First-principles data

barium metatitanate (C2221), Bi_Ba (site 1 of 2), 1 out of 6
functional: mBEEF
remark: doubtful: it includes the strain energy of another functional's geometry
substitution energy E_sub: 6.08 eV

NbTi2(001) (I4/mmm), 4.4 Å thick film
functional: r2SCAN+SOC
surface energy per unit area: 1.69 J m-2

AuCl2K(100) (C2/m), 8.1 Å thick film
functional: WC
ionization potential (IP): 6.42 eV

La2ZnIn (P4/mmm)
functional: HSE12
D(E) averaged from about 0.2 eV below to about 0.2 eV above EF: 0.527 states/eV per atom
mean magnitude of the group velocity on the Fermi surface: 4.125 10⁵ m/s